Simulation summary

compound & symmetry & system & theory & remark & result \\
\hline
Mg2As2O7 & C2 & - & DFT-HSE06 & - & calculated direct band gap 5.52 eV \\
rhombohedral Co$_{5}$Ir & #166 & - & DFT-r2SCAN & - & atomic volume 11.7 Å3/atom \\
triclinic MgZn$_{2}$In$_{3}$Al$_{4}$SnSbN$_{12}$ & #1 & v$_\text{N}$ center & r2SCAN, against HSE06's band edges & - & min(E$_{T}$ − E$_{V}$, E$_{C}$ − E$_{T}$) for the deepest defect level 0.15 eV \\
orthorhombic V$_{2}$IrB$_{2}$ & #58 & - & DFT-r2SCAN & - & atomic volume 10.1 Å3/atom \\
monoclinic LiSrScN$_{2}$ & #14 & - & DFT-r2SCAN & - & density 3.72 g/cm³; energy relative to competing phases 40 meV/atom; cohesive energy 4.59 eV/atom \\
orthorhombic SnSe$_{2}$ & #62 & (100) facet & DFT-r2SCAN & - & surface energy σ 0.17 J m-2 \\
tetragonal NaThPd$_{6}$ & #123 & - & DFT-r2SCAN & - & calculated band-gap energy 0.00 eV \\
MnP-type RuAs & - & (011) facet & RPBE & - & E$_{ad}$ of H using RPBE -0.10 eV \\
ScZr2TaPbC3 & P63mc & - & DFT-r2SCAN & - & magnetization M 0.00 μB per atom \\
cubic Rb$_{2}$GeW$_{3}$O$_{12}$ & #212 & (100) facet & DFT-r2SCAN & - & VBM depth below vacuum 6.85 eV \\
monoclinic Mg$_{2}$Nb$_{2}$O$_{7}$ & #12 & - & r2SCANh & - & magnetization M 0.00 μB per atom \\
rhombohedral AuScS$_{2}$ & #166 & - & DFT-r2SCAN & - & density 5.59 g/cm³; energy relative to competing phases 23 meV/atom; cohesive energy 4.71 eV/atom \\
trigonal NaPt$_{8}$ & #164 & - & DFT-PBEsol & - & shear elastic modulus 84 GPa; modulus of elasticity 225 GPa \\
Mg3Hg4Si3S13 & P-43n & (100) surface & r2SCAN+rVV10 & perhaps lowered by a distortion & surface energy σ 0.29 J m-2 \\
hexagonal Lu$_{3}$Au$_{3}$Sb$_{4}$ & #186 & - & DFT-r2SCAN & - & atomic volume 26.6 Å3/atom \\
trigonal RbScHf$_{2}$Se$_{6}$ & #162 & - & DFT-r2SCAN & - & density 4.93 g/cm³; energy relative to competing phases -27 meV/atom; cohesive energy 4.99 eV/atom \\
BaSrBiInS5 & Cmc21 & - & DFT-HSE06 & - & calculated direct band gap 2.81 eV; calculated SOC-corrected band gap 2.09 eV \\
CuMnTeO6 & P42nm & - & r2SCAN+U & - & density 6.07 g/cm³; energy relative to competing phases -9 meV/atom; D(E$_{F}$) 0.16 per eV per atom \\
tetragonal HfZnGa$_{2}$ & #123 & (111) facet, slab: large & DFT-r2SCAN & - & r2SCAN-calculated hydrogen adsorption energy ΔE_H -0.45 eV \\
tetragonal NdCuCl$_{4}$ & #88 & - & r2SCAN+rVV10 & - & enthalpy of formation -2.02 eV/atom \\
monoclinic IrNb$_{3}$Mo$_{2}$Te$_{8}$ & #8 & (20-1) facet & RPBE & relaxed again to a c axis 20% longer than its try's & E$_{ad}$ of H using RPBE -0.35 eV; E$_{ad}$ of S using RPBE -0.39 eV; hydrogen adsorption energy minus sulfur adsorption energy calculated with the RPBE functional 0.05 eV \\
DyLuCu2O4 & R-3m & - & DFT-r2SCAN & - & electron density-of-states effective mass 0.74 m_e; DOS effective mass m$_{d}$* for holes 13.99 m_e; average effective mass of holes with the r²SCAN functional 2.95 m_e; smallest vertical gap to the next band up among states near the conduction band edge 1.02 eV; minimum directional electron effective mass 0.51 m_e; maximum directional electron effective mass 0.92 m_e \\
L12 ScAl$_{3}$ & #221 & (111) facet & DFT-r2SCAN & - & surface energy σ 1.35 J m-2 \\
monoclinic Be$_{6}$PbGe$_{5}$P$_{12}$ & #5 & - & DFT-r2SCAN & - & magnetization M 0.00 μB per atom \\